r²SCAN+rVV10 gives a supported Rh cluster (6 atoms) on clean TiO₂(110) in the rutile structure (adsorption only, no surface reaction) (remark: this method missed its lab check; depends on the slab's thickness) an energy of the heaped or upright form less the flat-lying form of -1.01 eV.

transition-state theory on rev-vdW-DF2//r²SCAN+rVV10 gives Mo(CO)6 adsorbed on a full inhibitor layer of hexafluoroacetylacetone (enol) (bound by Hhfac → C5HO2F6* + ½ H2; 2.0 per nm²), less one molecule per cell, on pristine W(110) (1.48 nm² periodic slab model) (remark: not checked against measurements; with estimated vibrations) an Arrhenius parameter Ea of molecular desorption at 250 °C of 3.54 eV, a common logarithm of k_des in s⁻¹ for the molecularly adsorbed species leaving intact at 150 °C of -22.6, a common logarithm of k_des in s⁻¹ for the molecularly adsorbed species leaving intact at 250 °C of -14.5 and a common logarithm of k_des in s⁻¹ for the molecularly adsorbed species leaving intact at 350 °C of -9.1.

DFT-r2SCAN gives the C11b MoSi2(110) / C54 TiSi2(001) junction (listed from the bottom up, strained by up to 2.8%, close-packed rows parallel, with a the shortest axis and c the longest) (remark: this method missed its lab check; an idealized interface) a work of adhesion between MoSi₂ (bottom) and TiSi₂ (top) of 4.14 J m-2.

DD-PBE0 on HSE06 geometries gives C on N's site in Si2N2O in Cmc21 (charge 0, spin 1/2, about C1 symmetry, nucleus: Si with 1 O at 1.62 Å and 3 N at 1.72 to 1.73 Å, 4.44 Å from the atom with the most spin) a ∫(ρ↑ − ρ↓) dV over the atom's Voronoi cell of 0.003 electrons.

rev-vdW-DF2 gives interstitial C at the coincidence interface of NiAl(110) with two sheets of graphene (one solute atom per 1.04 nm², matched at 9:20 surface cells, rotated by 30°, graphene strained by 0.8% and -1.2%) (remark: the same calculation in r2SCAN missed its lab check; an idealized interface, with no sites tried inside the graphene) a Rice-Wang strengthening potency per solute atom for solute remaining on graphene after fracture (negative for an embrittler) of 5.29 eV.

ωB97M-V//ωB97X-D3(BJ) gives the gas-phase dissociation RhH2Cl⁺ (rearranged) → RhHCl + H⁺ (remark: not checked against measurements; a ground state's spin is unsure) a dissociation energy at 0 K of 6.91 eV.

LAK + Landauer transport predicts that the bcc-Mo Σ11[11̄0](113) STGB with C impurities (interstitial solute, areal density 3.04 nm⁻²) (remark: the same calculation in r2SCAN missed its lab check on pure metals' clean boundaries; may not be converged) has a change in specific resistance relative to the clean grain boundary of 0.076 fΩ m², an AR of 0.986 fΩ m², an average probability of electron reflection of 53.7 % and a Landauer–Büttiker conductance per unit area of 0.5445 ×10¹⁵ S/m².

DFT-r2SCAN gives an O atom (bonded to 1 In and 2 Ga; 2.75 Å from the defect) at an O vacancy holding one H (charge +1; as H on metal; the missing O was bonded to 2 In and 1 Ga; nearest metals Ga at 1.8 Å, In at 2.2 Å, In at 2.4 Å, Ga at 3.4 Å and Zn at 3.5 Å) in a-In–Ga–Zn–O with cation ratio In:Ga:Zn = 3:1:2 (remark: not checked against measurements; a learned potential made the glass; without the cell's charged background, about 0.2 eV higher per unit of positive charge; with the core hole its sign may differ) an initial-state chemical shift of the O 1s binding energy from its mean in the defect-free film of 0.61 eV and an initial-state ΔBE(O 1s) vs. the same atom without the defect of 0.17 eV.